DFT results

orthorhombic intermetallic Cu3Sn [Pmmn], (001) plane strained biaxially by +1.6% / MACE-MPA-0 (machine-learned potential) / energy relative to the unstrained structure 2.985 meV per atom / mean biaxial stress (tension positive) 2.033 GPa
monoclinic ordered Mg0.25Zn0.75O [Pm], shear strain of +4.5% between the [100] and [001] directions / PET-MAD-S 1.6 (machine-learned potential) / energy relative to the unstrained structure 3.325 meV per atom / σ_shear 1.909 GPa
Ti3HfCN3 [R3m], +1% biaxial strain in the (0001) plane / PET-OMat-S (machine-learned potential) / energy relative to the unstrained structure 3.219 meV per atom / mean biaxial stress (tension positive) 4.945 GPa
In3AlAs4 [Cm], +1% uniaxial strain along [100] / DFT (PBE) / energy relative to the unstrained structure 0.654 meV per atom / uniaxial stress (+ tensile, − compressive) 0.871 GPa
BiSbSe2Te [C2/m], -1% uniaxial strain along [001] / PBE+D3(BJ) / energy relative to the unstrained structure 0.514 meV per atom / uniaxial stress (+ tensile, − compressive) -0.561 GPa
tetragonal HgClI [P-4m2], shear strain of +1.5% between the [100] and [001] directions / PBE+D3(BJ) / energy relative to the unstrained structure 0.046 meV per atom / σ_shear 0.028 GPa
trigonal hafnia (HfO2) [P3121], shear strain of +1.5% between the [11-20] and [1-100] directions / DFT (PBEsol) / energy relative to the unstrained structure 0.272 meV per atom / σ_shear 0.234 GPa
monoclinic Mg2CdIn2SiO8 [Cm], (001) plane strained biaxially by +0.8% / r2SCAN meta-GGA / energy relative to the unstrained structure 0.991 meV per atom / mean biaxial stress (tension positive) 1.824 GPa
trigonal Sc2Ge2Te5 [P-3m1], shear strain of +4.5% between the [1-100] and [0001] directions / rev-vdW-DF2 / energy relative to the unstrained structure 2.640 meV per atom / σ_shear 0.511 GPa
Zr2Ag [I4/mmm], +2% uniaxial strain along [100], other dimensions held / MEAM (force field) / energy relative to the unstrained structure 3.323 meV per atom / uniaxial stress (+ tensile, − compressive) 2.451 GPa
ZrAsBr, sheet, +2% biaxial strain in its plane / DFT (PBE) / energy relative to the unstrained structure 5.912 meV per atom / mean in-plane stress (σxx + σyy)/2 (negative in compression) 1.132 N/m
monoclinic ordered Hf0.5Ti0.5O2 [C2/m], shear strain of +2.25% between the [010] and [001] directions / DFT (PBE) / energy relative to the unstrained structure 0.931 meV per atom / σ_shear 1.006 GPa
BaSr2Ti2SnO9 [P3m1], +2% biaxial strain in the (11-20) plane / PET-OMat-S (machine-learned potential) / energy relative to the unstrained structure 7.796 meV per atom / mean biaxial stress (tension positive) 4.456 GPa
monoclinic La5N4Sb [C2/m], (010) plane strained biaxially by -1% / PET-OMat-S (machine-learned potential) / energy relative to the unstrained structure 1.641 meV per atom / mean biaxial stress (tension positive) -1.089 GPa
La3YO6 [R-3], -1% biaxial strain in the (0001) plane / MACE-MPA-0 (machine-learned potential) / energy relative to the unstrained structure 1.601 meV per atom / mean biaxial stress (tension positive) -1.450 GPa
orthorhombic Ni2OSI2 [Pmm2], shear strain of +2.4% between the [010] and [001] directions / DFT-LDA (remark: doubtful: it relaxed to a cell whose proportions differ from the given one's by over 8%) / energy relative to the unstrained structure 0.135 meV per atom / σ_shear 0.117 GPa
wurtzite lithium fluoride, (0001) plane strained biaxially by +1% / DFT (PBEsol) / energy relative to the unstrained structure 0.270 meV per atom / mean biaxial stress (tension positive) 0.630 GPa
orthorhombic hafnium zirconium titanium silicide HfZrTi2Si8 [C222], shear strain of +2.4% between the [100] and [001] directions / PET-OMat-S (machine-learned potential) / energy relative to the unstrained structure 2.450 meV per atom / σ_shear 2.103 GPa
Fe8Co5Pd3 [Cmm2], +3% biaxial strain in the (001) plane / PET-OMat-S (machine-learned potential) / energy relative to the unstrained structure 16.83 meV per atom / mean biaxial stress (tension positive) 6.879 GPa
trigonal ordered SnS0.5Se1.5 [P-3m1], uniaxial strain ε = -1% along [1-100] / MACE-MPA-0+D3(BJ) (machine-learned potential) / energy relative to the unstrained structure 0.660 meV per atom / uniaxial stress (+ tensile, − compressive) -0.852 GPa
monoclinic intermetallic NiFe [C2/m], (100) plane strained biaxially by -1.5% / PET-OMat-S (machine-learned potential) / energy relative to the unstrained structure 6.020 meV per atom / mean biaxial stress (tension positive) -5.865 GPa
trigonal Cd3Hg3S5Se [P3m1], (0001) plane strained biaxially by -3% / DFT (PBEsol) / energy relative to the unstrained structure 14.02 meV per atom / mean biaxial stress (tension positive) -2.790 GPa
trigonal MgSiNSb [P3m1], uniaxial strain ε = -2% along [0001] / SevenNet-0+D3(BJ) (machine-learned potential) (remark: doubtful: it relaxed to a cell whose proportions differ from the given one's by over 8%) / energy relative to the unstrained structure 2.232 meV per atom / uniaxial stress (+ tensile, − compressive) -1.898 GPa
orthorhombic Mg3SeTe2 [Imm2], (010) plane strained biaxially by +1.5% / LAK / energy relative to the unstrained structure 3.186 meV per atom / mean biaxial stress (tension positive) 1.077 GPa
ordered WS1.5Se0.5, 2D form, +3% in-plane biaxial strain / DFT (PBEsol) / energy relative to the unstrained structure 26.51 meV per atom / mean in-plane stress (σxx + σyy)/2 (negative in compression) 4.721 N/m
orthorhombic CdZnSeS [Pmm2], (001) in-plane biaxial strain of -3%, no out-of-plane cell relaxation / DFT (PBE) / energy relative to the unstrained structure 18.80 meV per atom / mean biaxial stress (tension positive) -4.061 GPa
rhombohedral indium gallium aluminum selenide InGaAl2Se6 [R3], shear strain of +1.12% between the [0001] and [1-100] directions / DFT (PBEsol) / energy relative to the unstrained structure 0.220 meV per atom / σ_shear 0.284 GPa
monoclinic ordered Sb2Se1.5Te1.5 [Pm], uniaxial strain ε = -1% along [100] / PBE+D3(BJ) / energy relative to the unstrained structure 0.344 meV per atom / uniaxial stress (+ tensile, − compressive) -0.366 GPa
FeCo3PtNi3 [Pmm2], -2.4% uniaxial strain along [010] / EAM (force field) / energy relative to the unstrained structure 5.322 meV per atom / uniaxial stress (+ tensile, − compressive) -6.253 GPa
trigonal ruthenium cobalt nickel silicide RuCoNiSi6 [P3m1], (0001) plane strained biaxially by +1.5% / DFT (PBE) (remark: doubtful) / energy relative to the unstrained structure 4.398 meV per atom
trigonal intermetallic Co3Ni4Cu3 [P3m1], (0001) plane strained biaxially by -2% / MACE-MPA-0 (machine-learned potential) / energy relative to the unstrained structure 11.76 meV per atom / mean biaxial stress (tension positive) -8.904 GPa
orthorhombic vanadium hafnium tantalum carbide V2HfTa2C5 [Immm], (010) in-plane biaxial strain of +1.6%, no out-of-plane cell relaxation / DFT (PBEsol) / energy relative to the unstrained structure 11.77 meV per atom / mean biaxial stress (tension positive) 11.61 GPa